Sc2SiO4(CO3) [#2]; r2SCAN; strongest infrared line 1490 cm-1; strongest infrared line's intensity 1739 km/mol; total infrared intensity 11165 km/mol; highest polar longitudinal frequency 1571 cm-1